When the reaction Hf* + 4 F* + 4 HI(g) → Hf vacancy + HfI4(g) + 4 HF(g) at a top Hf atom (originally bonded to 6 F) on (100)-oriented HfF4 surface (surface unit cell of 1.52 nm²) is calculated with rev-vdW-DF2//r²SCAN+rVV10 (remark: r2SCAN+rVV10 missed its lab check on which materials etch), the energy change of the overall reaction per etched atom is 4.12 eV.
We ran PBEsol ΔSCF on r²SCAN+rVV10 geometries on a surface Zr atom (bonded to 4 O and 2 F; 1.1 Å below the surface's top heavy atom; one of 4 alike) of fluorinated monoclinic ZrO2(001), with 7.5 bridging F per nm² (remark: its lab check passed, but had no case like this; its calibration, in a metal, may not carry over; less sure for a transition metal in a compound) and found that its vacuum-referenced Zr 3d5/2 core-level binding energy calibrated against one experimental peak is 187.56 eV.